Computed values

formula  space group  case  method  remark  result
diamond cubic Si  #227  substitutional bismuth, charge +1  DFT-PBEsol  from a small supercell, whose images affect the defect strongly  Bi–Si distance to the 4 nearest Si neighbors 2.62 Å; longitudinal force constant ΦL(Bi–Si) for the 4 Si atoms nearest to Bi 7.2 eV/Å²
4H-SiC  P63mc  Bi on C's site, 4H polytype, hexagonal (h) C site, charge +1  DFT (r2SCAN)  -  Bi–Si distance to the 3 nearest Si neighbors 2.34 Å; longitudinal force constant ΦL(Bi–Si) for the 3 Si atoms nearest to Bi 18.0 eV/Å²; d(Bi–Si) for the 4th nearest Si atom 2.36 Å; k_stretch(Bi–Si) for the 4th nearest Si 16.8 eV/Å²